Computed values

Within hybrid DFT (HSE06), Hf4Fe4Cu2Rh2AlIn3 (space group Fmm2) (biaxially strained by +1% in the (001) plane, cell otherwise fixed) is found to have an average DOS within approximately ±0.4 eV of the Fermi level of 0.259 states/eV per atom and a spin polarization around the Fermi energy of 10.60 %. Within LAK, C16H10ZnN4O2 (space group P-1) (pressurized to 1 GPa) (remark: doubtful) is found to have an average electron effective mass of 6.72 m0. Within rev-vdW-DF2, Mo4Te7Se (space group Cm) (-1.2% (100) biaxial strain) is found to have an average volume per atom of 24.3 Å3/atom. Sr2Zn2As3 (space group C2/m) was studied in hybrid DFT (HSE06), where its calculated smallest valence-to-conduction band gap at the same k-point equals 0.743 eV. Ge3Cl2Br4 (space group P-3m1) (+3.6% (0001) biaxial strain) was studied in r2SCAN+rVV10, where its average electron effective mass equals 0.48 m0. Within r2SCAN-L, Ag2SnBiTe4 (space group Imma) (ordered Imma structure with 62% unlike-atom pairs) (remark: doubtful: it includes the strain energy of another functional's geometry) is found to have a ΔE vs. P2/m order of 52.45 meV/atom. Within DFT (LDA), C8H8BrNO2 (space group P2_1) (pressurized to 4 GPa) is found to have a calculated smallest valence-to-conduction band gap at the same k-point of 2.408 eV. Within DFT (r2SCAN), Sn2Ge5Te7 (space group R-3m) (+2% [0001] uniaxial strain, lateral dimensions fixed) is found to have an average distance from each atom to its closest neighbor of 3.042 Å, a minimum first-shell coordination distance d_min of Ge of 3.015 Å and a maximum distance from Ge to its first-shell neighbors of 3.025 Å. lanthanum fluoroselenide (LaSeF) (space group P6_3/mmc) (+2% (0001) biaxial strain) was studied in DFT-PBEsol, where its strain energy equals 9.926 meV/atom and its direction-averaged in-plane stress σip (positive for tension) equals 3.889 GPa. Tl2BaCd2Se4 (space group C2/m) was studied in DFT-PBEsol, where its average distance from the Tl site to its 14 nearest neighbors equals 3.771 Å. MgZrPdCd (space group F-43m) was studied in DFT-PBEsol, where its calculated band gap equals 0.00 eV. Within DFT-PBEsol, NpPd2Si2 (space group I4/mmm) (+1.2% (110) biaxial strain) (remark: not the ground state; doubtful: the result may have an error that comes from the set-up or the analysis) is found to have a largest local magnetic moment (spin contribution) of 3.410 μ_B. Ag2Cu4Al (space group R3m) was studied in hybrid DFT (HSE06) (remark: doubtful: it includes the strain energy of another functional's geometry), where its formation energy per atom equals 0.06 eV per atom. Within DFT-PBEsol, titanium orthosilicate (TiSiO4) (space group Cmmm) is found to have a B0 of 256 GPa. Within MACE-MPA-0 (machine-learned potential), Sc6CSb (space group R-3) (remark: doubtful) is found to have a B0 of 67 GPa. SrZrSb (space group I4/mmm) (+1.2% (001) biaxial strain) was studied in LDA (VWN), where its average DOS within approximately ±0.2 eV of the Fermi level equals 1.028 states/eV per atom. Within DFT-PBEsol, ScPd6Te (space group P4/mmm) is found to have an average DOS within approximately ±0.2 eV of the Fermi level of 0.572 states/eV per atom, a GH of 58.38 GPa, a Young's modulus (Voigt–Reuss–Hill average) of 156.8 GPa, an elastic constant C11 of 229.3 GPa, an elastic constant C12 of 136.6 GPa and an elastic constant C13 of 137.0 GPa. AgGaP2SeS5 (space group P1) was studied in r2SCAN+D3(BJ), where its formation energy per atom equals -0.43 eV per atom. TaFeNi2 (space group I4/mmm) was studied in BEEF-vdW, where its magnetic moment equals 0.46 μ_B/atom. Zr3Br2Cl4 (space group P3m1) was studied in HSEsol, where its calculated smallest valence-to-conduction band gap at the same k-point equals 1.950 eV. K2AgCl (space group Cmcm) was studied in GAM, where its formation energy per atom equals -0.90 eV per atom. Within PBEsol0, RuO4 (space group C2/c) (+1.5% uniaxial strain along [100]) is found to have an absorption edge at α = 10 μm⁻¹ of 4.382 eV, a reflectance (589 nm) of 15.77 %, a real part of the complex refractive index at 589 nm of 2.317, an extinction coefficient at 589 nm of 0.000, a real part of the complex refractive index at 193 nm of 1.545 and an extinction coefficient at 193 nm of 0.490. Within DFT-PBEsol, ZnGa2S2TeSe (space group P1) is found to have an average electron effective mass of 0.16 m0. dicalcium stannate (Ca2SnO4) (space group Pnma) was studied in r2SCAN+rVV10 (remark: doubtful: it includes the strain energy of another functional's geometry), where its formation energy per atom equals -2.69 eV per atom. Within rev-vdW-DF2, GeAs2Te4 (space group R-3m) (ordered R-3m structure with 20% unlike-atom pairs) is found to have a calculated band gap of 0.00 eV. Within PET-OMat-S (machine-learned potential), In4Al3NP6 (space group R3m) is found to have a B0 of 72 GPa. Within PET-MAD-S 1.6 (machine-learned potential), Ba2In7Sn (space group P-4m2) (-1% uniaxial strain along [110]) is found to have an average volume per atom of 30.3 Å3/atom. Within PET-OMat-S (machine-learned potential), InCo4NiSe8 (space group F-43m) is found to have a lowest zone-center optical phonon frequency (negative if imaginary) of -37.03 cm⁻¹. Within DFT (r2SCAN), Ti5Al2C3 MAX phase (ε_[11-20] = +2%, uniaxial) is found to have an average volume per atom of 13.3 Å3/atom. Within r2SCAN+D3(BJ), C4N5Se3 (space group P-1) (+2% (001) biaxial strain) is found to have a strain energy of 1.542 meV/atom and a direction-averaged in-plane stress σip (positive for tension) of 0.763 GPa. Within HSE06+D3, C6Br8O4 (space group P-1) (pressurized to 3 GPa) is found to have a lattice parameter a of 5.893 Å, a b-axis lattice constant of 6.008 Å, a unit-cell edge length c of 10.33 Å, a mass density of 3.827 g cm⁻³, an average distance from each atom to its closest neighbor of 1.568 Å and a mean radius of the first coordination shell around the bromine site of 1.908 Å. Cu3AsS4 (space group P-43m) (-1.6% (001) biaxial strain) was studied in DFT (r2SCAN), where its average DOS within approximately ±0.2 eV of the Fermi level equals 0.254 states/eV per atom, its strain energy equals 3.126 meV/atom and its direction-averaged in-plane stress σip (positive for tension) equals -1.495 GPa.